Within DFT-PBEsol, the (110) surface of half-Heusler ErAuSn (space group F-43m) (4.7 Å film) is found to have a mean distance to the nearest neighbour of 2.800 Å, a distance between the film's outermost nuclei of 2.507 Å and a shortest distance between two atoms of 2.790 Å.
Within hybrid DFT (HSE06), the (11$\bar{2}$0) surface plane of AlGa$_{3}$P$_{3}$Sb (space group R3m) (6.0 Å film) is found to have a mean distance to the nearest neighbour of 2.381 Å, a distance between the film's outermost nuclei of 4.969 Å and a shortest distance between two atoms of 2.317 Å.
The (001) surface plane of Ba$_{2}$GeO$_{4}$ (space group I4/mmm) (6.5 Å film) was studied in hybrid DFT (HSE06), where its mean distance to the nearest neighbour equals 2.138 Å, its distance between the film's outermost nuclei equals 3.716 Å and its shortest distance between two atoms equals 1.847 Å.
Within DFT (r2SCAN), the (110) surface plane of Fe$_{4}$Hf$_{5}$Nb (space group P4/mmm) (6.6 Å film) is found to have a mean distance to the nearest neighbour of 2.694 Å, a distance between the film's outermost nuclei of 4.559 Å and a shortest distance between two atoms of 2.629 Å.
The (010) surface of Na2CrF4 (space group P21/c) (4.7 Å film) was studied in hybrid DFT (HSE06), where its mean distance to the nearest neighbour equals 2.036 Å, its distance between the film's outermost nuclei equals 2.758 Å and its shortest distance between two atoms equals 1.951 Å.
Within hybrid DFT (HSE06), the (110) surface plane of LiO$_{6}$Si$_{2}$V clinopyroxene (space group C2/c) (12.5 Å film) is found to have a mean distance to the nearest neighbour of 1.681 Å, a distance between the film's outermost nuclei of 12.29 Å and a shortest distance between two atoms of 1.594 Å.
Within DFT (r2SCAN), the (100) surface of V5Pd7 (space group C2/m) (4.1 Å film) is found to have a mean distance to the nearest neighbour of 2.604 Å, a distance between the film's outermost nuclei of 2.980 Å and a shortest distance between two atoms of 2.573 Å.
Within DFT-PBEsol, the (001) surface of CsInBr2 (space group C2/c) (13.3 Å film) is found to have a mean distance to the nearest neighbour of 3.082 Å, a distance between the film's outermost nuclei of 10.22 Å and a shortest distance between two atoms of 2.889 Å.
Within DFT (r2SCAN), the (010) surface plane of AsGa$_{3}$InN$_{3}$ (space group Cm) (7.0 Å film) is found to have a mean distance to the nearest neighbour of 1.985 Å, a distance between the film's outermost nuclei of 6.956 Å and a shortest distance between two atoms of 1.854 Å.
The (010) surface plane of Ru$_{6}$Si$_{5}$Ti (space group Cmmm) (6.2 Å film) was studied in DFT (r2SCAN), where its mean distance to the nearest neighbour equals 2.504 Å, its distance between the film's outermost nuclei equals 4.266 Å and its shortest distance between two atoms equals 2.489 Å.
Within DFT-PBEsol, the (100) surface plane of BaBi$_{4}$Mg$_{2}$Sr (space group I4mm) (9.3 Å film) is found to have a mean distance to the nearest neighbour of 3.062 Å, a distance between the film's outermost nuclei of 7.716 Å and a shortest distance between two atoms of 2.778 Å.
Within DFT (r2SCAN), the (110) surface plane of FeNZr$_{3}$ (space group Cmcm) (9.3 Å film) is found to have a mean distance to the nearest neighbour of 2.211 Å, a distance between the film's outermost nuclei of 8.162 Å and a shortest distance between two atoms of 2.088 Å.
Within hybrid DFT (HSE06), the (100) surface plane of Ag$_{2}$BaSe$_{2}$SiTe$_{2}$ (space group C2) (7.3 Å film) is found to have a mean distance to the nearest neighbour of 2.566 Å, a distance between the film's outermost nuclei of 7.170 Å and a shortest distance between two atoms of 2.265 Å.
The (010) surface of Cs2PbZn2S4 (space group C2/m) (8.1 Å film) was studied in hybrid DFT (HSE06), where its mean distance to the nearest neighbour equals 2.591 Å, its distance between the film's outermost nuclei equals 6.475 Å and its shortest distance between two atoms equals 2.193 Å.
The (11$\bar{2}$0) surface plane of CuMgS$_{2}$ (space group P3m1) (5.7 Å film) was studied in DFT (r2SCAN), where its mean distance to the nearest neighbour equals 2.260 Å, its distance between the film's outermost nuclei equals 4.306 Å and its shortest distance between two atoms equals 2.194 Å.
The (100) surface of YCu2Si2 (space group I4/mmm) (7.9 Å film) was studied in DFT (r2SCAN), where its mean distance to the nearest neighbour equals 2.459 Å, its distance between the film's outermost nuclei equals 6.209 Å and its shortest distance between two atoms equals 2.303 Å.